Within LAK on r²SCAN geometries, a Zn atom (bonded to 4 O at 1.89 to 2.14 Å) in a-InGaZnO4 (cooling rate 270 K/ps) (melt-quench model no. 2, without defects) (remark: such values missed their lab check; a learned potential made the glass) is found to have a quadrupole coupling C_Q of ⁶⁷Zn of 26.3 MHz.